m-HfO2(-111) surface with mixed hydroxylation, 2.3 bridging and 2.3 terminal OH per nm², reaction O-H* + Cu(acac)2 → O-Cu(acac)* + Hacac (first ligand exchange), cell cross-section 1.31 nm² parallel to the surface
functional: RPBE//r²SCAN+rVV10
remark: not checked against measurements
E_ads before reaction (negative = bound): 0.40 eV
reaction energy with both reactants and products at infinite separation: 1.09 eV
reaction energy from separated reactants to separated products, best site found: 0.33 eV
product-complex energy relative to the separated reactants (products adsorbed, not yet desorbed): 1.40 eV
E_des of the gaseous product: -0.31 eV

InGaZnO4 (space group P2/m), Mn on Ga's site, Ga and Zn ordered in rows, charge -1, spin 5/2, about Cs symmetry, nucleus: O with 1 Ga at 1.84 Å, 2 Zn at 1.94 to 2.19 Å and 1 Mn at 2.07 Å, 2.07 Å from the atom with the most spin, mean of 2 alike
functional: r²SCAN on HSE06 geometries
remark: in a test radical the isotropic part was over 25% off the all-electron value
isotropic ¹⁷O HFCC: -10.2 MHz
axial component of the ¹⁷O hyperfine tensor, (A∥ − A_iso)/2: -0.84 MHz

SnF4(001), reaction Sn(tfac)4* → Sn vacancy + Sn(tfac)4(g) (tfac = trifluoroacetylacetonate) at a top Sn atom (originally bonded to 6 F), 1.65 nm² cell
functional: ωB97M-V//r²SCAN+rVV10
remark: not checked against measurements; a state is an ion pair, not a neutral adsorbed molecule; a state may be metastable
desorption energy of the etching product: 3.78 eV

the reaction Rh(acac)(CO)2* → Rh(acac)(CO)* + CO* on Rh(211) precovered with 7.3 CO per nm², 1.78 nm² cell, acac: acetylacetonate
functional: RPBE//rev-vdW-DF2
remark: it binds differently on the clean surface
coverage-induced shift of the transition-state energy from its clean-surface value, both relative to the gas phase: 3.19 eV

N on O's site with added H near the interface of amorphous HfO2 on amorphous InGaZn4O7, 0.5 Å into the amorphous InGaZn4O7 from interface 1
functional: HISS
remark: one site in one model; the defect moves or rebonds away from this site; the passivant doesn't stay bonded at the defect; a nearby site is lower; a lower state of another sort isn't counted; includes a wider rearrangement of the stack; its depth differs with its charge; not checked against measurements
E_b(H) at constant q = +4 (vs. free H atom, E_b > 0 means bound): 3.72 eV

Ni2Al3 (space group P-3m1), Ta solute, chemical potentials bounded by the elemental phases or spontaneous vacancy formation, competing compounds not considered
functional: RPBE on r²SCAN geometries
remark: the same calculation in r2SCAN missed its lab check
Ni-rich equilibrium activation enthalpy of diffusion via V_Al, with its most stable site as the zero of energy: 2.44 eV
Q (V_Al mechanism, equilibrium, Al-rich, from the most stable site): 3.43 eV

In-Zn-O in the amorphous phase (In:Zn at. ratio 1:2), O atom (bonded to 1 In and 3 Zn; 3.79 Å from the defect) at interstitial H (charge -1; as a hydroxyl; nearest metals Zn at 2.3 Å, Zn at 2.5 Å, In at 2.6 Å, In at 2.6 Å and In at 2.8 Å)
functional: DFT (r2SCAN)
remark: such values missed their lab check; a learned potential made the glass; it may ionize in a larger cell; metals trap two of the electrons, and in HSE06 such forms are almost never as stable as charge +1; includes a lasting rearrangement of the glass
oxygen-17 quadrupolar coupling C_Q: 1.31 MHz
asymmetry parameter η of the electric field gradient tensor: 0.86

tantalum (110) surface, bare before adsorption, with 3.3 × 10¹⁴ Cl atoms/cm² adsorbed, reaction HCl(g) → Cl(surface) + 1/2 H2(g), simulation cell with a 0.92 nm² cross-section parallel to the surface
functional: rev-vdW-DF2//r²SCAN+rVV10
remark: r2SCAN+rVV10 missed its lab check
average reaction energy from zero to this coverage: -2.56 eV

Ga-Zn-O in the amorphous phase (Ga:Zn at. ratio 5:1), O atom (bonded to 3 Ga at 1.82 to 1.98 Å) (the higher in coupling of 2 such), undefected host, quenched structure no. 6
functional: LAK on r²SCAN geometries
remark: such values missed their lab check; a learned potential made the glass
oxygen-17 quadrupolar coupling C_Q: 5.42 MHz

SiH4(ads) on O-precovered Ru(10-15) with an O areal density of 8.9 × 10^14 cm⁻², 1.35 nm² of surface per periodic cell
functional: optB88-vdW//rev-vdW-DF2
remark: the same calculation in rev-vdW-DF2 missed its lab check on clean surfaces; the layer rearranges into a higher form than its reference, and a lower one may exist; it may split as it lands; the search may have missed a lower arrangement of the layer
surface binding energy of the adsorbate, E_b (negative if bound): -1.07 eV

the aqueous cleavage of the Si-Si bond of SiH(OH)-SiH2 in the ring SiH(OH)(SiH2)5 (a cluster model of amorphous silicon) by water, 3 further explicit waters, in pure water, direct path with no adduct
functional: ωB97M-V/C-PCM//B3LYP-D4
remark: this method missed its lab check; the change with temperature is unreliable
log10 of the pseudo-first-order Eyring rate constant per bond in s⁻¹ at 80 °C in pure water: -3.6
log10 of the pseudo-first-order Eyring rate constant per bond in s⁻¹ at 160 °C in pure water: -2.3

OH⁻ attack on Si(SiH3)3–Cl (molecular model of silicon after a halogen etch) in water with rupture of the Si–Cl bond, 6 additional explicit water molecules, 1 M etchant, direct pathway without adduct formation
functional: ωB97M-V/C-PCM//B3LYP-D4
remark: this method missed its lab check
G(reactant complex) − G(separated reactants) at 25 °C: 23.7 kJ mol⁻¹
product-complex free energy at 25 °C, referenced to the free reactants: -84.3 kJ mol⁻¹

gaseous SiF3(hfac), name: trifluoro(hexafluoroacetylacetonato)silane
functional: G0W0@ωB97X-D3(BJ)//ωB97X-D3(BJ)
binding energy of occupied level 13, counted from the highest, with levels of like energy grouped: 18.1 eV
binding energy of occupied level 14, counted from the highest, with levels of like energy grouped: 18.6 eV
binding energy of occupied level 15, counted from the highest, with levels of like energy grouped: 18.6 eV
binding energy of occupied level 16, counted from the highest, with levels of like energy grouped: 19.6 eV

HfZrO4 (space group Pc), Ti_Hf-Y_Hf, polar orthorhombic phase, Hf and Zr in alternate (001) planes, charge 0, spin 1/2, about C1 symmetry, nucleus: O with 1 Hf at 2.13 Å, 1 Ti at 2.14 Å, 1 O at 2.26 Å and 1 Zr at 2.27 Å, with the most spin
functional: PBEsol on HSE06 geometries
remark: a lower, rearranged state exists
isotropic ¹⁷O HFCC: -35.7 MHz
axial component of the ¹⁷O hyperfine tensor, (A∥ − A_iso)/2: -75.0 MHz
¹⁷O NQCC: -6.75 MHz
Voronoi atomic spin population ρ: 0.492 electrons

aqueous equilibrium [Mn(SO4)(H2O)5] + SO4²⁻ ⇌ [Mn(SO4)2(H2O)4]²⁻ + H2O, ligand, in any protonation state: sulfate
functional: PBE0-D3(BJ)/SMD//B3LYP-D4 with 12 explicit outer waters
remark: the same calculation in ωB97M-V/SMD missed its lab check; the method's mean absolute error on like measurements is 3.3 log units
log stability constant (log₁₀ K) at 25 °C: -0.1

NH-decorated O vacancy near the interface of HfO2 on an Si(001) substrate, interface 1 (upper Si(001) against HfO2) + 0.3 Å into a-HfO2
functional: HISS
remark: one site in one model; one charge is only metastable; the passivant doesn't stay bonded at the defect; the same calculation in HSE06 missed its lab check
(0/-2) charge transition level above the Si VBM: 1.79 eV